Calculations on the reaction Ge-S + HBr → Ge-Br + H-S of one molecule with one Ge-S bond in amorphous GeS2 (at one 2.21 Å bond picked as typical, with the attacked Ge bonded to 4 S, and the leaving S to 2 Ge at an angle of 98° to the bond) with rev-vdW-DF2 on r²SCAN+rVV10 geometries (remark: barely checked against measurements; a learned potential made the glass; probably about 0.2 eV too low, to judge by coupled cluster on molecules; leaves out any barrier to the bond's final parting) yield a TS energy (relative to the isolated molecule and bare glass) of 0.95 eV and a ΔE‡ relative to the molecule's lowest minimum beside the bond of 0.60 eV.
With rev-vdW-DF2, we obtain for free-standing 2H-WS₂ monolayer with an adsorbed As atom (remark: not checked against measurements) a binding energy of the free neutral atom to the sheet (positive if bound) of 0.46 eV.
With HSE06, we obtain for N on O's site with added H near the interface of amorphous HfO2 on amorphous InGa3Zn2O8 (2.3 Å into the amorphous InGa3Zn2O8 from interface 1) (remark: one site in one model; includes a wider rearrangement of the stack; not checked against measurements) a binding energy (positive if bound) relative to interstitial H 4.9 Å into the amorphous InGa₃Zn₂O₈, Fermi level at the CBM of amorphous InGa₃Zn₂O₈ of 1.44 eV.
Calculations on Hf on Al's site next to Mg on Al's site in wurtzite AlN (P63mc) (charge -1, spin 1/2, about Cs symmetry, nucleus: Hf with 5 N at 2.04 to 2.92 Å, part of the defect and with the most spin) with HSE06 yield a site spin magnetisation (Voronoi-cell integration) of 0.315 electrons, an atomic s spin population ρs (PAW sphere) of 0.003 electrons, an integrated p spin density inside the atomic PAW sphere of 0.014 electrons and a Nd↑ − Nd↓ in the atom's PAW sphere of 0.183 electrons.
With harmonic transition-state theory on RPBE//rev-vdW-DF2, we obtain for *C₂H₆ → *C₂H₅ + *H on the Al/Ru-terminated RuAl(110) facet (remark: the reactant is unbound in this method, so this means little) a log₁₀ of the forward rate constant kf (s⁻¹) at 200 °C of 6.2, a log₁₀ of the forward rate constant kf (s⁻¹) at 300 °C of 7.3 and a log₁₀ of the forward rate constant kf (s⁻¹) at 400 °C of 8.2.
With ωB97M-V/SMD//B3LYP-D4, we obtain for the second intermediate species formed when an aqueous HF₂⁻ ion breaks the molybdenum–oxygen bond of the MoO₃ model compound MoO₂(OH)-OMoO₂OH (6 further explicit waters, etchant at 1 mol/L, a path on which the metal first binds the new group; at this point: with the bond whole and a new group other than water on the metal) a Wiberg index of the scissile Mo–O bond to the leaving group of 0.69, an IAO charge on the central Mo atom of 1.94 e and a leaving O atom charge (IAO) of -0.82 e.
With rev-vdW-DF2//r²SCAN+rVV10, we obtain for the etch step (*O)2SiF2 + ClF3(g) → (*O)SiF3 + *OClF2 (ClF3 breaking the Si-O back bond) on low-temperature quartz SiO₂(0001) with 9.7 F per nm² (1.44 nm² cell) (remark: not checked against measurements) an energy of reaction at the most stable site found, referenced to the separated reactants of 0.49 eV.
Calculations on a Ga atom (bonded to 4 O; to 5 O without the defect; 2.53 Å from the defect) at an O vacancy holding two H (charge +2; as one H on metal and a hydroxyl; the missing O was bonded to 1 In and 2 Ga; nearest metals Ga at 1.9 Å, In at 2.2 Å, Ga at 2.5 Å, Ga at 2.8 Å and Ga at 3.6 Å) in amorphous InGaO_x (In/Ga = 1/2) with HSE06 on r²SCAN geometries (remark: such values missed their lab check; a learned potential made the glass) yield a NQCC C_Q for Ga-71 of 32.0 MHz.
With rev-vdW-DF2 + harmonic transition-state theory, we obtain for H diffusing outward at the Pt(111) surface (the most weakly bound atom of an adsorbed layer of 10.6 H atoms/nm² (5 per cell), with the others left on the surface, from its most stable site up to 2.15 Å deep to that on the surface, no tunneling) (remark: not checked against measurements) a log10 k (k in s⁻¹) at 200 °C of 11.6, a log10 k (k in s⁻¹) at 300 °C of 11.9 and a log10 k (k in s⁻¹) at 400 °C of 12.0.
Calculations on an O atom (bonded to 2 In and 2 Ga; 3.00 Å from the defect) at interstitial H (charge -1; as H on metal; nearest metals In at 1.7 Å, In at 3.0 Å, Ga at 3.1 Å, Ga at 3.3 Å and Ga at 3.6 Å) in amorphous 2:3:1 indium-gallium-zinc oxide with LAK on r²SCAN geometries (remark: such values missed their lab check; a learned potential made the glass; usually not the lowest form at this charge) yield a C_Q(¹⁷O) of -3.05 MHz.
With PW6B95-D3(BJ)//ωB97X-D3(BJ), we obtain for the gas-phase ligand exchange InHF2 + SiH4 → InH2F + SiH3F (remark: not checked against measurements) a ΔH‡(298 K) relative to separated reactants on the singlet surface of -2.6 kJ mol⁻¹.
With ωB97M-V/C-PCM//B3LYP-D4, we obtain for the Si–H bond-breaking reaction of the model silicon cluster Si(SiH₃)₂F-H with NH₂O⁻ in water (3 further explicit waters, etchant at 1 mol/L, associative path) (remark: this method missed its lab check; no saddle was found, so a constrained structure stands in for it) a ΔG at 25 °C from the separated reactants to the first transition state (Si–O bond formation with hydrogen transfer) of 32.3 kJ mol⁻¹.